| Crystal | Case | Method | Remark | Result |
|---|---|---|---|---|
| amorphous WO₃ slab with 4.1 OH per nm², standing in for the native oxide on W, on which O-H* + MoO₂Br₂ → O-MoO₂Br* + HBr has taken place | reaction MoO2Br* + H2 → MoHO2* + HBr, 1.46 nm² cell, gas at 10 Pa | transition-state theory on optB88-vdW//r2SCAN+rVV10 | not checked against measurements; one patch of a glass that a learned potential made | log10 of the net turnover frequency in s⁻¹ at 150 °C, neglecting competing reactions -10.1; log10 of the net turnover frequency in s⁻¹ at 250 °C, neglecting competing reactions -7.4; log10 of the net turnover frequency in s⁻¹ at 350 °C, neglecting competing reactions -5.8; log10 of the net turnover frequency in s⁻¹ at 450 °C, neglecting competing reactions -4.6 |
| a-MoO₃ surface (4.1 OH nm⁻²) representing the native oxide of molybdenum | reaction C4H12NSi* + H2 → C4H13NSi + H* at a full inhibitor layer of bis(dimethylamino)dimethylsilane (bound by SiMe2(NMe2)2 + H* → SiC4H12N* + C2H7N; 2.0 per nm²), 1.46 nm² cell, gas at 10 Pa | transition-state theory on r2SCAN+rVV10 | this method missed its lab check on layers' densities and losses; from a constrained structure, not a true saddle; one patch of a glass that a learned potential made; with estimated vibrations | log10 of the net turnover frequency in s⁻¹ at 150 °C, neglecting competing reactions -16.3; log10 of the net turnover frequency in s⁻¹ at 250 °C, neglecting competing reactions -12.4; log10 of the net turnover frequency in s⁻¹ at 350 °C, neglecting competing reactions -9.8; log10 of the net turnover frequency in s⁻¹ at 450 °C, neglecting competing reactions -7.8 |
| bare Cu(111) | reaction SiMe2Cl2 → SiMe2Cl* + Cl* (SiMe2Cl2 = dichlorodimethylsilane), 0.88 nm² cell, gas at 10 Pa | transition-state theory on rev-vdW-DF2//r2SCAN+rVV10 | this method missed its lab check on sticking probabilities; the product can fall back, so it assumes a further step that takes 1 s | log10 of the net turnover frequency in s⁻¹ at 150 °C, neglecting competing reactions -6.5; log10 of the net turnover frequency in s⁻¹ at 250 °C, neglecting competing reactions -6.1; log10 of the net turnover frequency in s⁻¹ at 350 °C, neglecting competing reactions -7.0; log10 of the net turnover frequency in s⁻¹ at 450 °C, neglecting competing reactions -7.7 |
| pristine (100) surface of TiN | reaction [C7H5O2]* + Ru(tmm)(CO)3 → [C7H5O2]Ru(tmm)(CO)2* + CO (Ru(tmm)(CO)3 = tricarbonyl(trimethylenemethane)ruthenium) at a full inhibitor layer of benzoic acid (bound by PhCOOH → C7H5O2* + ½ H2; 5.6 per nm²), 1.78 nm² cell, gas at 10 Pa | transition-state theory on rev-vdW-DF2//r2SCAN+rVV10 | not checked against measurements; a structure isn't fully relaxed; from a constrained structure, not a true saddle; its electronic state is in doubt; other bonds change too; the final products' energy is unknown; with estimated vibrations | log10 of the net turnover frequency in s⁻¹ at 150 °C, neglecting competing reactions -188.8; log10 of the net turnover frequency in s⁻¹ at 250 °C, neglecting competing reactions -153.2; log10 of the net turnover frequency in s⁻¹ at 350 °C, neglecting competing reactions -129.0 |
| native-oxide model for ruthenium consisting of a disordered RuO₂ layer on Ru(0001) with 3.8 OH per square nanometre | reaction C4H12NOSi* + H2 → C4H13NOSi + H* at a full inhibitor layer of bis(dimethylamino)dimethylsilane (bound by SiMe2(NMe2)2 + H* → SiC4H12N* + C2H7N; 1.9 per nm²), 1.57 nm² cell, gas at 10 Pa | transition-state theory on rev-vdW-DF2//r2SCAN+rVV10 | r2SCAN+rVV10 missed its lab check on layers' densities and losses; its electronic state is in doubt; one patch of a glass that a learned potential made; the loss may only thin the layer; the reference surface relaxed to a lower form; the surface rearranged as it relaxed | log10 of the net turnover frequency in s⁻¹ at 150 °C, neglecting competing reactions -0.5; log10 of the net turnover frequency in s⁻¹ at 250 °C, neglecting competing reactions 0.7; log10 of the net turnover frequency in s⁻¹ at 350 °C, neglecting competing reactions 1.2; log10 of the net turnover frequency in s⁻¹ at 450 °C, neglecting competing reactions 1.6 |
| amorphous SiO₂ surface bearing 4.1 OH groups per nm² | reaction O-H* + Hf(NMe2)4 → O-Hf(NMe2)3* + HNMe2 (Hf(NMe2)4 = tetrakis(dimethylamido)hafnium) at a full inhibitor layer of (dimethylamino)dimethyl(octyl)silane (bound by SiMe2(nOct)(NMe2) + H* → SiC10H23* + C2H7N; 2.8 per nm²), 1.45 nm² cell, gas at 10 Pa | transition-state theory on r2SCAN+rVV10 | not checked against measurements; a higher saddle may lie on the way; an unconfirmed saddle; one patch of a glass that a learned potential made; the separated products may be too high; the slab has a lower form; with estimated vibrations | log10 of the net turnover frequency in s⁻¹ at 150 °C, neglecting competing reactions -27.0; log10 of the net turnover frequency in s⁻¹ at 250 °C, neglecting competing reactions -22.9; log10 of the net turnover frequency in s⁻¹ at 350 °C, neglecting competing reactions -20.1 |
| Si(100)-(2×1), with one H on each dimer atom, carrying the product of Si-H* + Ru(EtCp)(dmpd) → Si-Ru(EtCp)* + Hdmpd | reaction Ru(EtCp)* + H2 → RuH* + EtCpH, 1.18 nm² cell, gas at 10 Pa | transition-state theory on r2SCAN+rVV10 | not checked against measurements; other bonds change too; the product can fall back, so it assumes a further step that takes 1 s; the reference surface relaxed to a lower form; the saddle may be that of another motion | log10 of the net turnover frequency in s⁻¹ at 150 °C, neglecting competing reactions -4.2; log10 of the net turnover frequency in s⁻¹ at 250 °C, neglecting competing reactions -3.4; log10 of the net turnover frequency in s⁻¹ at 350 °C, neglecting competing reactions -2.7; log10 of the net turnover frequency in s⁻¹ at 450 °C, neglecting competing reactions -1.1 |
| hydroxylated ZrO₂(-111) in the monoclinic phase, with 4.5 bridging OH/nm² | reaction [C4H9S]* + Zr(NMe2)4 → NMe2* + [C4H9S]Zr(NMe2)3 (Zr(NMe2)4 = tetrakis(dimethylamido)zirconium) at a full inhibitor layer of butanethiol (bound by BuSH + OH* → C4H9S* + H2O; 3.0 per nm²), 1.33 nm² cell, gas at 10 Pa | transition-state theory on r2SCAN+rVV10 | not checked against measurements; no saddle was found; the adsorbed product is only the whole precursor, with a bridging ligand; the products lie above the transition state; with estimated vibrations | log10 of the net turnover frequency in s⁻¹ at 150 °C, neglecting competing reactions -4.8; log10 of the net turnover frequency in s⁻¹ at 250 °C, neglecting competing reactions -3.2; log10 of the net turnover frequency in s⁻¹ at 350 °C, neglecting competing reactions -2.1 |
| bare Ru(0001) | reaction [C6H6N]* + CoCp2 → C5H5* + [C6H6N]Co(C5H5)* (CoCp2 = bis(cyclopentadienyl)cobalt) at a full inhibitor layer of aniline (bound by aniline → C6H6N* + ½ H2; 1.9 per nm²), 1.57 nm² cell, gas at 10 Pa | transition-state theory on optB88-vdW//r2SCAN+rVV10 | not checked against measurements; the product can fall back, so it assumes a further step that takes 1 s; with estimated vibrations | log10 of the net turnover frequency in s⁻¹ at 150 °C, neglecting competing reactions -5.4; log10 of the net turnover frequency in s⁻¹ at 250 °C, neglecting competing reactions -7.0; log10 of the net turnover frequency in s⁻¹ at 350 °C, neglecting competing reactions -8.2 |
| product state of Mo(cht)(CO)₃ → Mo(cht)(CO)₂* + CO on amorphous HfO₂ with 6.7 OH per nm² | reaction Mo(cht)(CO)2* + H2 → Mo(cht)(CO)2(H2) (which leaves the surface), 1.19 nm² cell, gas at 10 Pa | transition-state theory on optB88-vdW//r2SCAN+rVV10 | not checked against measurements; a higher saddle may lie on the way; one patch of a glass that a learned potential made; the precursor's own reaction is doubtful; the reference surface relaxed to a lower form; the surface rearranged as it relaxed | log10 of the net turnover frequency in s⁻¹ at 150 °C, neglecting competing reactions -5.5; log10 of the net turnover frequency in s⁻¹ at 250 °C, neglecting competing reactions -3.5; log10 of the net turnover frequency in s⁻¹ at 350 °C, neglecting competing reactions -2.3; log10 of the net turnover frequency in s⁻¹ at 450 °C, neglecting competing reactions -1.5 |
| β-Si3N4(0001) with 6.0 OH and 6.0 NH per nm² | reaction O-H* + Ru(C6H6)(chd) → O-Ru(C6H6)(chd·H)* (Ru(C6H6)(chd) = (benzene)(1,3-cyclohexadiene)ruthenium), 1.50 nm² cell, gas at 10 Pa | transition-state theory on HSE06-D3(BJ)//r2SCAN+rVV10 | r2SCAN+rVV10 missed its lab check on sticking probabilities; a lower path may exist; the product can fall back, so it assumes a further step that takes 1 s; the saddle may be that of another motion; the slab has a lower form | log10 of the net turnover frequency in s⁻¹ at 150 °C, neglecting competing reactions -14.9; log10 of the net turnover frequency in s⁻¹ at 250 °C, neglecting competing reactions -14.9; log10 of the net turnover frequency in s⁻¹ at 350 °C, neglecting competing reactions -14.9; log10 of the net turnover frequency in s⁻¹ at 450 °C, neglecting competing reactions -14.9 |
| amorphous TiO₂ surface bearing 4.1 OH groups per nm² | reaction O-H* + TiCl4 → O-TiCl3* + HCl at a full inhibitor layer of acetylacetone (enol) (bound by Hacac + OH* → C5H7O2* + H2O; 2.0 per nm²), 1.46 nm² cell, gas at 10 Pa | transition-state theory on ωB97M-V//r2SCAN+rVV10 | not checked against measurements; from a constrained structure, not a true saddle; one patch of a glass that a learned potential made; the products lie above the transition state; with estimated vibrations | log10 of the net turnover frequency in s⁻¹ at 150 °C, neglecting competing reactions 4.2; log10 of the net turnover frequency in s⁻¹ at 250 °C, neglecting competing reactions 4.2; log10 of the net turnover frequency in s⁻¹ at 350 °C, neglecting competing reactions 4.1 |
| clean Mo(110) | reaction C4H10O3P* + H2 → BuPO3H2 + H* at a full inhibitor layer of butylphosphonic acid (bound by BuPO3H2 → PC4H10O3* + ½ H2; 5.9 per nm²), 1.54 nm² cell, gas at 10 Pa | transition-state theory on r2SCAN+rVV10 | this method missed its lab check on layers' densities and losses; a higher saddle may lie on the way; a lower path may exist; other bonds change too; the loss may only thin the layer | log10 of the net turnover frequency in s⁻¹ at 150 °C, neglecting competing reactions -10.1; log10 of the net turnover frequency in s⁻¹ at 250 °C, neglecting competing reactions -7.6; log10 of the net turnover frequency in s⁻¹ at 350 °C, neglecting competing reactions -5.9; log10 of the net turnover frequency in s⁻¹ at 450 °C, neglecting competing reactions -4.7 |
| Cu2O(100) with 5.6 bridging OH per nm² (a model of copper's native oxide), carrying the product of O-H* + Mo(NtBu)2(NMe2)2 → O-Mo(NtBu)2(NMe2)* + HNMe2 | reaction Mo(NtBu)2(NMe2)* + H2 → MoH(NtBu)(NHtBu)(NMe2)*, 1.43 nm² cell, gas at 10 Pa | transition-state theory on optB88-vdW//r2SCAN+rVV10 | not checked against measurements; a higher saddle may lie on the way; the product can fall back, so it assumes a further step that takes 1 s; with estimated vibrations | log10 of the net turnover frequency in s⁻¹ at 150 °C, neglecting competing reactions -16.1; log10 of the net turnover frequency in s⁻¹ at 250 °C, neglecting competing reactions -15.3; log10 of the net turnover frequency in s⁻¹ at 350 °C, neglecting competing reactions -14.7; log10 of the net turnover frequency in s⁻¹ at 450 °C, neglecting competing reactions -14.3 |
| unpassivated (111)-oriented CoSi₂ with a terminal Si-Co-Si trilayer | reaction MoF6 → MoF5* + F*, 1.10 nm² cell, gas at 10 Pa | transition-state theory on rev-vdW-DF2//r2SCAN+rVV10 | this method missed its lab check on sticking probabilities; a higher saddle may lie on the way; a lower path may exist; a structure isn't fully relaxed; includes a rearrangement of the surface; other bonds change too; the adsorbed molecule has a nearly broken bond; the product can fall back, so it assumes a further step that takes 1 s; the saddle covers only part of the step; the saddle may be that of another motion | log10 of the net turnover frequency in s⁻¹ at 150 °C, neglecting competing reactions 4.2; log10 of the net turnover frequency in s⁻¹ at 250 °C, neglecting competing reactions 4.2; log10 of the net turnover frequency in s⁻¹ at 350 °C, neglecting competing reactions 4.1; log10 of the net turnover frequency in s⁻¹ at 450 °C, neglecting competing reactions 3.2 |
| clean W(110) | reaction [C4H9S]* + HfCl4 → Cl* + [C4H9S]HfCl3* at a full inhibitor layer of butanethiol (bound by BuSH → C4H9S* + ½ H2; 6.1 per nm²), less one molecule per cell,, 1.48 nm² cell, gas at 10 Pa | transition-state theory on rev-vdW-DF2//r2SCAN+rVV10 | not checked against measurements; from a constrained structure, not a true saddle; the product can fall back, so it assumes a further step that takes 1 s; the reference layer relaxed to a lower form; the top may be a constrained point on the way into the layer; with estimated vibrations | log10 of the net turnover frequency in s⁻¹ at 150 °C, neglecting competing reactions -6.5; log10 of the net turnover frequency in s⁻¹ at 250 °C, neglecting competing reactions -6.2; log10 of the net turnover frequency in s⁻¹ at 350 °C, neglecting competing reactions -7.3 |
| bare cubic TaN(100), distorted | reaction Hf(NMe2)4 → Hf(NMe2)3* + NMe2* (Hf(NMe2)4 = tetrakis(dimethylamido)hafnium) at a full inhibitor layer of (dimethylamino)trimethylsilane (bound by SiMe3(NMe2) → SiC5H14N* + ½ H2; 1.9 per nm²), 1.54 nm² cell, gas at 10 Pa | transition-state theory on r2SCAN+rVV10 | not checked against measurements; from a constrained structure, not a true saddle; its electronic state is in doubt; the ideal slab's distortion is peculiar to this cell; the product can fall back, so it assumes a further step that takes 1 s; the top is only an upper limit; the top may be a constrained point on the way into the layer; the top of the way in, as none of the reaction's own was located; with estimated vibrations | log10 of the net turnover frequency in s⁻¹ at 150 °C, neglecting competing reactions -13.4; log10 of the net turnover frequency in s⁻¹ at 250 °C, neglecting competing reactions -15.1; log10 of the net turnover frequency in s⁻¹ at 350 °C, neglecting competing reactions -16.2 |
| clean Pt(111) | reaction C4H10O3P* + H2O → BuPO3H2 + OH* at a full inhibitor layer of butylphosphonic acid (bound by BuPO3H2 → PC4H10O3* + ½ H2; 4.8 per nm²), 1.67 nm² cell, gas at 10 Pa | transition-state theory on r2SCAN+rVV10 | this method missed its lab check on layers' densities and losses; a higher saddle may lie on the way; other bonds change too | log10 of the net turnover frequency in s⁻¹ at 150 °C, neglecting competing reactions -19.1; log10 of the net turnover frequency in s⁻¹ at 250 °C, neglecting competing reactions -13.5; log10 of the net turnover frequency in s⁻¹ at 350 °C, neglecting competing reactions -9.7; log10 of the net turnover frequency in s⁻¹ at 450 °C, neglecting competing reactions -7.1 |
| H-terminated Si₀.₅Ge₀.₅(100)-(2×1) (one H per dimer atom) | reaction Ge-H* + Ru(dmbd)(CO)3 → Ge-Ru(CO)3(dmbd·H)* (Ru(dmbd)(CO)3 = tricarbonyl(2,3-dimethylbutadiene)ruthenium), 1.22 nm² cell, gas at 10 Pa | transition-state theory on ωB97M-V//r2SCAN+rVV10 | r2SCAN+rVV10 missed its lab check on sticking probabilities; one random arrangement of the alloy; the product can fall back, so it assumes a further step that takes 1 s; the saddle may be that of another motion | log10 of the net turnover frequency in s⁻¹ at 150 °C, neglecting competing reactions -12.3; log10 of the net turnover frequency in s⁻¹ at 250 °C, neglecting competing reactions -10.3; log10 of the net turnover frequency in s⁻¹ at 350 °C, neglecting competing reactions -10.2; log10 of the net turnover frequency in s⁻¹ at 450 °C, neglecting competing reactions -10.7 |
| OH-terminated hexagonal La₂O₃(0001) at a coverage of 10.0 OH nm⁻² | reaction [C6H6N]* + HfCl4 → Cl* + [C6H6N]HfCl3 at a full inhibitor layer of aniline (bound by aniline + OH* → C6H6N* + H2O; 3.3 per nm²), 1.20 nm² cell, gas at 10 Pa | transition-state theory on ωB97M-V//r2SCAN+rVV10 | not checked against measurements; from a constrained structure, not a true saddle; in the adsorbed product the ligand only bridges to the surface; other bonds change too; the constraint may raise the top; the products lie above the transition state; the slab has a lower form; the surface has many forms, and lower ones may exist; with estimated vibrations | log10 of the net turnover frequency in s⁻¹ at 150 °C, neglecting competing reactions 3.5; log10 of the net turnover frequency in s⁻¹ at 250 °C, neglecting competing reactions 3.6; log10 of the net turnover frequency in s⁻¹ at 350 °C, neglecting competing reactions 3.0 |
| amorphous Si2N2O with 1.7 NH2, 3.4 OH and 3.4 NH per nm² | reaction N-H* + Hf(NMe2)4 → N-Hf(NMe2)3* + HNMe2 (Hf(NMe2)4 = tetrakis(dimethylamido)hafnium) at a full inhibitor layer of (dimethylamino)trimethylsilane (bound by SiMe3(NMe2) + H* → SiC3H9* + C2H7N; 2.5 per nm²), less one molecule per cell,, 1.18 nm² cell, gas at 10 Pa | transition-state theory on rev-vdW-DF2//r2SCAN+rVV10 | not checked against measurements; its edge-sharing tetrahedra may be unusually reactive; one patch of a glass that a learned potential made; the slab has a lower form; with estimated vibrations | log10 of the net turnover frequency in s⁻¹ at 150 °C, neglecting competing reactions -20.2; log10 of the net turnover frequency in s⁻¹ at 250 °C, neglecting competing reactions -18.1; log10 of the net turnover frequency in s⁻¹ at 350 °C, neglecting competing reactions -16.6 |
| amorphous Al₂O₃ surface bearing 7.2 OH groups per nm² | reaction O-H* + MoO2Cl2 → O-MoO2Cl* + HCl at a full inhibitor layer of (dimethylamino)dimethyl(octyl)silane (bound by SiMe2(nOct)(NMe2) + H* → SiC10H23* + C2H7N; 2.7 per nm²), less one molecule per cell,, 1.11 nm² cell, gas at 10 Pa | transition-state theory on r2SCAN+rVV10 | not checked against measurements; from a constrained structure, not a true saddle; one patch of a glass that a learned potential made; the separated products may be too high; the slab has a lower form; the top may be a constrained point on the way into the layer; with estimated vibrations | log10 of the net turnover frequency in s⁻¹ at 250 °C, neglecting competing reactions 1.8; log10 of the net turnover frequency in s⁻¹ at 400 °C, neglecting competing reactions 1.2; log10 of the net turnover frequency in s⁻¹ at 550 °C, neglecting competing reactions 0.6 |